Calculated properties

Formula & Space group & Case & measured & Theory & Remark & Mean electron mass [m_e] \\
\hline
C5H4N2O3S2 & P-1 & -2.4% biaxial strain in the (001) plane & - & rVV10 & - & 2.44 \\
Br$_2$O$_4$Pb$_2$SnTe & Amm2, No. 38 & +2.4% equibiaxial strain in (100), other strain components zero & - & DFT (PBEsol) & - & 0.33 \\
Ba2HfZrF12 & C222 & +0.5% biaxial strain in the (100) plane & - & r2SCAN meta-GGA & doubtful: two programs disagree under PBEsol & 8.40 \\
Al2SeSCl2 & Pm & +1.2% uniaxial strain along [010] & - & r²SCAN+D4 & doubtful & 0.41 \\
wakefieldite (yttrium vanadate) & - & - & - & LDA+U & - & 1.16 \\
scheelite-type PbWO4 & I41/a & - & - & DFT-LDA & - & 0.92 \\
AgIn$_2$LiSe$_4$ & I-4, No. 82 & under biaxial strain of +2% in the (100) plane & - & AM05 & - & 0.13 \\
AlBiO$_3$ & R3m, No. 160 & - & - & HSE06 hybrid DFT & - & 0.32 \\
post-perovskite magnesium metagermanate & - & under biaxial strain of -0.5% in the (001) plane & - & DFT (PBEsol) & - & 0.28 \\
C$_6$H$_{10}$S$_2$ & P2$_1$/c, No. 14 & under biaxial strain of +1.5% in the (001) plane & - & r²SCAN+rVV10 & doubtful & 0.86 \\
elemental selenium (Se) & P2$_1$, No. 4 & - & - & r²SCAN+D3(BJ) & - & 0.92 \\
ordered Sr$_2$Zn$_{0.5}$Cd$_{0.5}$Si$_2$OS$_6$ & P-4, No. 81 & uniaxial [100] strain of +3% & - & DFT (PBEsol) & - & 0.34 \\
C$_2$H$_6$O$_2$S & Cmcm, No. 63 & - & - & r²SCAN+D3(BJ) & - & 0.69 \\
elemental fluorine (F) & I4/m, No. 87 & at 4 gigapascals & - & rev-vdW-DF2 & - & 2.05 \\
LaTaO4 & I41/a & - & - & TASK & - & 2.42 \\
Al$_2$LaO$_6$Y & Imm2, No. 44 & at 12 gigapascals & - & DFT (PBEsol) & - & 0.72 \\
ordered Hf$_{0.4}$Zr$_{0.4}$Ti$_{0.2}$O$_2$ & R3m, No. 160 & - & - & r2SCAN meta-GGA & - & 3.55 \\
S$_4$SbSr & P-1, No. 2 & +3% equibiaxial strain in (001), other strain components zero & - & DFT-LDA & - & 0.54 \\
CdCN2 & R-3m & - & - & rev-vdW-DF2 & doubtful & 0.67 \\
carborundum (SiC) & P3m1, No. 156 & under biaxial strain of -1% in the (11-20) plane & unstrained SiC (phase not stated): electron mass = 0.6 m_e (mean value) & revTPSS & - & 0.34 \\
cadmium silicon diphosphide (CdSiP$_2$) & I-42d, No. 122 & uniaxial [110] strain of -0.8% & - & r2SCAN meta-GGA & - & 0.34 \\
NaPZn & P-6m2, No. 187 & - & - & optB88-vdW & - & 0.39 \\
CsKCa2Bi2 & P4mm & - & - & r2SCAN meta-GGA & - & 0.19 \\
AgB$_2$LiS$_4$ & I-4, No. 82 & applied [110]–[001] shear of +3.38% & - & r2SCAN meta-GGA & - & 0.44 \\
I$_2$Li$_5$N & Immm, No. 71 & - & - & TASK & - & 0.44 \\
La$_2$O$_6$PbTi & R3, No. 146 & - & - & r2SCAN meta-GGA & - & 3.57 \\
As$_2$C$_2$F$_{12}$N$_2$Te$_4$ & P2$_1$/c, No. 14 & at 4 gigapascals & - & DFT-LDA & - & 0.98 \\
B$_3$N$_6$NaPb$_2$Sr$_2$ & Fmmm, No. 69 & - & - & HSE06 hybrid DFT & - & 0.45 \\
Cd$_2$GaLiS$_4$ & I-4, No. 82 & under biaxial strain of +3% in the (001) plane & - & mBEEF & - & 0.25 \\
Cs$_2$Te$_3$ & Cmc2$_1$, No. 36 & uniaxial [100] strain of -2% & - & SCAN & - & 0.43 \\
C$_2$HgN$_2$Se$_2$ & P2$_1$/c, No. 14 & uniaxial [010] strain of -3% & - & rVV10 & - & 0.95 \\
stannic fluoride (SnF$_4$) & C2/c, No. 15 & at 2 gigapascals & - & mTASK & - & 0.63 \\